| crystal | symmetry | method | energy relative to the ordered Immm structure [meV per atom] |
|---|---|---|---|
| SiGe<sub>3</sub>O<sub>8</sub> | Pmm2, no. 25 | SevenNet-l3i5 (machine-learned potential) | 5.842 |